HSE run on tetragonal PdRh2Si2 (No. 127), neutral Si antisite on the Rh site (Si_Rh), vs. pure elements, 30 atoms/cell (remark: doubtful: it includes the strain energy of another functional's geometry) finished: E_form = 3.18 eV
r²SCAN+D3(BJ) run on orthorhombic Al3PAsSb (110) surface (No. 20), 11.0 Å slab (remark: doubtful: it includes the strain energy of another functional's geometry) finished: γ_surf = 1.47 J/m²
r²SCAN+rVV10 run on Nb3Mo (Fm-3m), V substituting for Mo, 1 in 8 finished: substitution energy E_sub = 0.44 eV
GGA-PBEsol run on orthorhombic PtPd2Ge2 (100) surface (No. 36), 7.6 Å slab (remark: doubtful) finished: DOS within ~0.2 eV of E_F = 0.452 states/eV per atom